First-principles data

Task: estimate the optB88-vdW result for rubidium cadmium antimonide (RbCdSb) (P4/nmm) (+2.4% (001) biaxial strain).
Answer: average in-plane stress (tensile positive) 0.939 GPa

Task: estimate the DFT-LDA result for calcium titanium tin oxide (Ca2TiSnO6) (I4/m).
Answer: formation enthalpy -3.08 eV per atom

Task: estimate the GGA-PBEsol result for Ag3Sb (Pmm2) (-1% uniaxial strain along [001]).
Answer: N(E) within ~0.2 eV of E_F 0.281 states/eV per atom, average Fermi velocity 9.489 10⁵ m/s, E_strained − E_unstrained 0.353 meV/atom and axial stress under uniaxial loading (tensile positive) -0.556 GPa

Q: What does GGA-PBEsol give for yttrium scandium gallium nitride (YSc4GaN6) (P4mm) (-1% strain applied along the [001] axis)?
A: The mean lateral strain ε_lat is 0.269 %.